DFT results

crystal	space group	theory	result
MnV(PO4)2(OH)2	P-1	r2SCAN+U shifted to the HSE06 gap	principal refractive index at 589 nm (40° from b) 2.03; refractive index n at 26° from [100] (λ = 589 nm) 2.11; principal refractive index at 589 nm (53° from b) 2.19
Pa2TeCl8	C2/m	r2SCAN+rVV10 shifted to the HSE06 gap	refractive index along the b axis at 589 nm 2.09; refractive index n at 28° from [100] (λ = 589 nm) 2.18; n(589 nm) at 19° from c 4.55
BaSr2PbS4	Imma	r2SCAN shifted to the HSE06 gap with spin–orbit coupling	RI at 589 nm (along a) 2.56; refractive index along the b axis at 589 nm 2.58; index of refraction along c at a wavelength of 589 nm 2.56
Ba5P2O2	Fmmm	r2SCAN+rVV10 shifted to the HSE06 gap	RI at 589 nm (along a) 2.94; refractive index along the b axis at 589 nm 3.07; index of refraction along c at a wavelength of 589 nm 2.54
CuPO4	C2/c	r2SCAN shifted to the HSE06 gap	refractive index along the b axis at 589 nm 2.38; refractive index n at 45° from [100] (λ = 589 nm) 2.42; n(589 nm) at 37° from c 2.64
KNa2BiBr6	R3	r2SCAN+rVV10 shifted to the HSE06 gap	n(E ⊥ c) at 589 nm 1.98; index of refraction along c at a wavelength of 589 nm 1.97
MgCl2·4H2O	Pbcn	r2SCAN+rVV10 shifted to the HSE06 gap	RI at 589 nm (along a) 1.52; refractive index along the b axis at 589 nm 1.58; index of refraction along c at a wavelength of 589 nm 1.58
orthorhombic silver sulfocyanide	-	r2SCAN shifted to the HSE06 gap	RI at 589 nm (along a) 2.05; refractive index along the b axis at 589 nm 2.23; index of refraction along c at a wavelength of 589 nm 1.85
Na2Y(CO3)F3	Pbca	r2SCAN shifted to the HSE06 gap	RI at 589 nm (along a) 1.49; refractive index along the b axis at 589 nm 1.57; index of refraction along c at a wavelength of 589 nm 1.57
C14H24O2	P21	r2SCAN+rVV10 shifted to the HSE06 gap	refractive index along the b axis at 589 nm 1.62; n(589 nm) at 3° from c 1.63; index of refraction at 589 nm approximately perpendicular to the bc-plane 1.65
LiCaPuCl6	P-31c	r2SCAN+rVV10 shifted to the HSE06 gap	n(E ⊥ c) at 589 nm 1.72; index of refraction along c at a wavelength of 589 nm 1.70
BaBr2·H2O	Pnma	r2SCAN shifted to the HSE06 gap	RI at 589 nm (along a) 1.80; refractive index along the b axis at 589 nm 1.80; index of refraction along c at a wavelength of 589 nm 1.81